DFT results

compound & case & method & result \\
\hline
bare Cu(111) & (1-ethyl-1,4-cyclohexadiene)(ethylbenzene)ruthenium adsorbed on a full inhibitor layer of pyridine (bound by pyridine → C5H4N* + ½ H2; 4.7 per nm²), 1.48 nm² cell & r2SCAN+rVV10 & nearest-neighbor distance from the molecule's H to inhibitor C 2.61 angstrom; height of the precursor's Ru relative to the undisturbed layer's topmost non-H atom 3.9 angstrom; net QTAIM (Bader) charge of the adsorbed species 0.00 e \\
W (110), bare & tetrakis(dimethylamido)zirconium adsorbed on a full inhibitor layer of butanethiol (bound by BuSH → C4H9S* + ½ H2; 6.1 per nm²), 1.48 nm² supercell & r2SCAN+rVV10 & nearest-neighbor distance from the molecule's H to inhibitor C 2.73 angstrom; height of the precursor's Zr relative to the undisturbed layer's topmost non-H atom 4.3 angstrom; net QTAIM (Bader) charge of the adsorbed species 0.01 e \\